First-principles data

| Crystal | Space group | Case | Method | Result |
|---|---|---|---|---|
| Cu₇Ag | Pmmm | - | DFT (r2SCAN) | E_form 0.05 eV per atom |
| HgZn2BeTe4 | I-42m | (103) surface | r²SCAN+rVV10 | specific surface energy 0.54 J/m² |
| TiIr | P4/mmm | - | r²SCAN, harmonic | frequency of the lowest-lying optic mode at the Brillouin-zone centre (r²SCAN, imaginary taken as negative) 186 cm⁻¹; r2SCAN wavenumber of the highest optical mode at Γ excluding the non-analytical term 199 cm⁻¹; lowest wavenumber of the cell-doubling phonons calculated with r2SCAN (negative if imaginary) -90 cm⁻¹; wavenumber of the largest imaginary mode at the r²SCAN level (written as negative, 0 if absent) -90 cm⁻¹; max. phonon freq. (r2SCAN) 352 cm⁻¹ |
| Ti3Mo2Tc2 | Cmcm | (101) surface | DFT (r2SCAN) | specific surface energy 2.86 J/m² |
| Na5AlO4 | P21/m | - | DFT (r2SCAN) | E_form -1.97 eV per atom |
| Cs₄Cd₆OS₇ | P1 | - | r²SCANh | theoretical min. direct gap 2.97 eV; D_calc 4.61 g/cm³; decomposition energy ΔEd (compound minus competing phases) 30 meV per atom |
| RbCrTiO₄ | P2₁/m | - | DFT (r2SCAN) | magnetic moment per atom 0.00 μ_B/atom |
| Cs₄Na₃CaSbTe₃ | P2₁/m | - | r²SCAN+rVV10 | D_calc 3.93 g/cm³; decomposition energy ΔEd (compound minus competing phases) 6 meV per atom; E_coh 2.77 eV per atom |
| Sr6WO6F6 | R-3 | - | hybrid DFT (HSE06) | theoretical Eg 5.09 eV |
| NaHf₄Zr₂Al₆C₉Bi₂ | P3̄m1 | - | DFT (r2SCAN) | magnetic moment per atom 0.00 μ_B/atom |
| Pt₄Al₃Ge₄ | R3̄m | - | DFT (r2SCAN) | mean atomic volume 17.0 Å^3/atom |
| IrSi (401) surface | P2₁3 | - | DFT (r2SCAN) | specific surface energy 1.63 J/m² |